First-principles data

Crystal	Space group	Case	Theory	Remark	Result
tetragonal MnMg3Te4	P-4m2, no. 115	temperature: 300, grain: 50, mass of: Mg, mass: 112.4	Boltzmann equation in r2SCAN, with Mg's mass set to 112.4	without scattering by spins	average lattice thermal conductivity at 300 K (BTE, r2SCAN) with the atomic mass of one element changed 7.34 W/(m·K); lattice thermal conductivity along the most conductive direction at 300 K (BTE, r2SCAN, atomic mass of one element changed) 7.49 W/(m·K); lowest directional κL at 300 K (r2SCAN, phonon BTE, mass of one element altered) 7.02 W/(m·K); lattice thermal conductivity anisotropy κ_max/κ_min at 300 K with one element's mass changed (BTE, r2SCAN) 1.07; orientationally averaged lattice thermal conductivity κl at 300 K with monoisotopic elements and mass substitution on one species (Peierls–Boltzmann equation, r2SCAN) 7.55 W/(m·K); BTE-calculated LTC along the a axis at 300 K using r2SCAN with one element assigned a different mass 7.49 W/(m·K)
monoclinic Ga2Cu2Te3S	C2, no. 5	temperature: 300, mass of: Te, mass: 79.0	Boltzmann equation in r2SCAN, with Te's mass set to 79	-	average lattice thermal conductivity at 300 K (BTE, r2SCAN) with the atomic mass of one element changed 6.41 W/(m·K); lattice thermal conductivity along the most conductive direction at 300 K (BTE, r2SCAN, atomic mass of one element changed) 7.02 W/(m·K); lowest directional κL at 300 K (r2SCAN, phonon BTE, mass of one element altered) 6.05 W/(m·K); lattice thermal conductivity anisotropy κ_max/κ_min at 300 K with one element's mass changed (BTE, r2SCAN) 1.16; orientationally averaged lattice thermal conductivity κl at 300 K with monoisotopic elements and mass substitution on one species (Peierls–Boltzmann equation, r2SCAN) 6.46 W/(m·K); mean fractional linewidth ⟨Γ/ω⟩ at T = 300 K from the phonon BTE (r2SCAN, one element assigned a different mass) 2.07 %